DFT results

Crystal  Space group  Case  Theory  Remark  Result
rhombohedral Rb4PbBr6  No. 167  In atom occupying a Pb lattice site, 1/4 substitution  r2SCAN  -  total spin moment ms of the cell 1 Bohr magnetons; highest spin moment of any atom 0.390 Bohr magnetons
trigonal ordered In0.5Ga1.5NAs  No. 156  neutral In vacancy, 32-site supercell  rMS-RPBEl  doubtful  total spin moment ms of the cell 0.999 Bohr magnetons
rhombohedral Ga3Al4P6As  No. 160  Pb atom occupying a Ga lattice site (next to 4 P), 1/9 substitution  LDA  doubtful  total spin moment ms of the cell 0.002 Bohr magnetons; highest spin moment of any atom 0.000 Bohr magnetons
orthorhombic RbAuSe  No. 63  Hg atom occupying an Au lattice site, 1/8 substitution  r2SCAN  -  total spin moment ms of the cell 1 Bohr magnetons; highest spin moment of any atom 0.215 Bohr magnetons
Cu3Au-type VPt3  -  W atom occupying a Pt lattice site, 1/24 substitution  r2SCAN  doubtful  total spin moment ms of the cell 12.18 Bohr magnetons
trigonal MgPb3Sn2Se6  No. 156  neutral antisite Pb on the Se sublattice (site 6 of 6), 36-site supercell  r2SCAN  doubtful: the moment doesn't fit the electron count, so bands are partly filled on this k-mesh  total spin moment ms of the cell 1.857 Bohr magnetons; highest spin moment of any atom 0.334 Bohr magnetons
rhombohedral GeBi2Te4  No. 166  Re atom occupying a Bi lattice site, 1/8 substitution  mBEEF  -  total spin moment ms of the cell 2 Bohr magnetons; highest spin moment of any atom 1.292 Bohr magnetons
trigonal ordered PbSn2Se2.5Te0.5  No. 156  In atom occupying a Sn lattice site (site 2 of 4), 1/12 substitution  TASK  doubtful: the moment doesn't fit the electron count, so bands are partly filled on this k-mesh  total spin moment ms of the cell 0.778 Bohr magnetons; highest spin moment of any atom 0.146 Bohr magnetons
monoclinic SrAlNbO5  No. 15  Sn atom occupying a Nb lattice site, 1/4 substitution  PBEsol+U  -  total spin moment ms of the cell 0.997 Bohr magnetons; highest spin moment of any atom 0.120 Bohr magnetons
tetragonal SrCu2O2  No. 141  Fe atom occupying a Cu lattice site, 1/12 substitution  PBEsol  -  total spin moment ms of the cell 3 Bohr magnetons; highest spin moment of any atom 2.547 Bohr magnetons
rhombohedral Sc3CrS6  No. 148  Br atom occupying a S lattice site, 4.17% Br substitution  r2SCAN+rVV10  -  total spin moment ms of the cell 13 Bohr magnetons; highest spin moment of any atom 3.187 Bohr magnetons
tetragonal ordered Cs0.5K0.5ClF  No. 107  neutral Cs vacancy, 30-site supercell  vdW-DF2  -  total spin moment ms of the cell 0.984 Bohr magnetons; highest spin moment of any atom 0.101 Bohr magnetons
In3Al4P6As  Cm  neutral In vacancy (site 2 of 3), 42-atom cell  DD-r2SCANH  doubtful  total spin moment ms of the cell 3 Bohr magnetons
orthorhombic Rb2As3  No. 69  neutral As vacancy (site 2 of 2), 30-site supercell  WC  -  total spin moment ms of the cell 0.993 Bohr magnetons; highest spin moment of any atom 0.261 Bohr magnetons
orthorhombic V2TiMoS8  No. 25  Cd atom occupying a vanadium lattice site (site 2 of 2), 1/4 substitution  HISS  -  total spin moment ms of the cell 5.222 Bohr magnetons; highest spin moment of any atom 1.124 Bohr magnetons
monoclinic YTiSi2O7  No. 5  neutral O vacancy (site 4 of 4), 33-site supercell  r2SCAN  -  total spin moment ms of the cell 3 Bohr magnetons; highest spin moment of any atom 0.772 Bohr magnetons